Formula & Space group & System & expt. & Method & Remark & Result \\
\hline
NbVO$_{2}$F$_{6}$ & Amm2 & - & - & r2SCAN+rVV10 & - & formation energy from the elements -3.08 eV atom⁻¹ \\
(10$\bar{1}$) Nb$_{5}$Te$_{2}$S$_{2}$ surface & C2/m & - & - & learned potential, on a structure that it relaxed and DFT didn't & - & H adsorption energy from a machine-learned potential (structure relaxed with the same potential) 0.12 eV; S adsorption energy from a machine-learned potential (structure relaxed with the same potential) -0.47 eV; hydrogen adsorption energy minus sulfur adsorption energy with structures relaxed and evaluated by a machine-learning potential 0.59 eV \\
Ba$_{2}$La$_{7}$In$_{3}$N$_{3}$ & Cmmm & - & - & GGA-PBE & - & volume per atom 28.9 Å³ per atom \\
MgHgO$_{2}$ & R$\bar{3}$m & substitutional Li impurity at the Mg site ($\mathrm{Li_{Mg}}$) & - & r2SCAN, against HSE06's band edges & - & depth of the impurity acceptor level above the top of the valence band 0.76 eV; deepest defect level measured from the nearest band edge 0.76 eV \\
HfSnO3 & R-3 & - & - & vdW-DF-cx & - & total magnetic moment per atom 0.00 Bohr magnetons per atom \\
Ba$_{2}$N & R$\bar{3}$m & - & - & vdW-DF3-opt2 & - & calculated density 4.74 g/cc; Fermi-level density of states 0.789 per eV per atom \\
Tb$_{5}$Ni$_{2}$In & I4/mcm & - & - & BEEF-vdW & - & calculated density 8.47 g/cc; Fermi-level density of states 1.13 per eV per atom \\
1T-LiTiS2 & P-3m1 & (01-12) surface & - & GGA-PBE & - & work function φ 4.00 eV \\
(110) Mo$_{5}$GeB$_{2}$ surface & I4/mcm & - & - & r2SCAN+rVV10 & - & surface energy γ 3.15 J/m2 \\
(110) full-Heusler Ni$_{2}$ZrSn surface & - & spin polarisation off & - & GGA-PBE & - & work function φ 4.03 eV \\
20-micrometer layer of the 2H polytype of AlGaN$_{2}$ with 2.4 × 10¹⁶ dopant atoms/cm³ & - & - & - & GGA-PBEsol & - & formation enthalpy from the binaries 7.9 meV/atom \\
(100) GaAlS$_{3}$ surface & C2/m & - & - & r2SCAN+rVV10 & - & ionization energy (IE) calculated with a semilocal XC functional 6.18 eV; electron affinity χ from a semilocal functional 4.13 eV \\
Pt3Ag/Co/Rh(111) at −1% strain & - & - & - & RPBE & - & normalized first moment of the d-projected DOS -2.65 eV; minimum exchange energy with the second layer 0.41 eV; OH scaling-relation residual 0.07 eV \\
CuI-V & - & - & CuI (F-43m): band gap = 2.95 eV (298 K) & HSE06+D3 & - & computed energy gap 2.87 eV \\
H$_{2}$N–Si–CH$_{2}$–Si–H dimer under +1.5% strain & - & - & - & GGA-PBE & - & E$_{strain}$ + E$_{steric}$ 0.16 eV per dimer; ionization energy (IE) 3.93 eV \\
(100) bcc La surface & - & - & - & r²SCAN & - & surface energy γ 0.65 J/m2 \\
Sr3NPo & Pm-3m & (110) surface & - & r2SCAN+rVV10 & - & surface energy γ 0.41 J/m2 \\
(100) ZrAs surface & Fm$\bar{3}$m & - & - & RPBE & - & H adsorption energy (RPBE) 0.37 eV; RPBE E$_{ad}$(CO) -0.68 eV; H adsorption energy minus CO adsorption energy (RPBE) 1.06 eV \\
Si$_{5}$Ge$_{3}$-on-SiGe$_{3}$ heterojunction at a strain of −2% & - & - & - & LDA & positive if it keeps its carrier in the second material & valence band discontinuity 0.313 eV; conduction-band discontinuity ΔE$_{C}$ -0.0451 eV \\
Li$_{2}$ZnCl$_{4}$ & Cmmm & - & - & r²SCAN & - & energy gain upon hole self-trapping 0.82 eV; self-trapped hole level depth 2.36 eV \\
(104) Ni$_{3}$OsIr$_{2}$Pt$_{2}$ surface & P4/mmm & - & - & PET-MAD, on structures that it relaxed and DFT didn't & on (104), nearest to Ir and Ni & co-adsorption energy of neighbouring N$_{2}$ fragments from a machine-learning interatomic potential at its own optimised geometries 1.35 eV \\
Ca2Rh2Al & Immm & - & - & r²SCAN & - & formation energy from the elements -0.67 eV atom⁻¹ \\
(041) La$_{2}$Ni$_{2}$In surface & Cmmm & spin polarisation off & - & GGA-PBE & - & surface energy γ 0.82 J/m2 \\
Ti2Ag2O & P-3m1 & - & - & r²SCAN & - & total magnetic moment per atom 0.00 Bohr magnetons per atom \\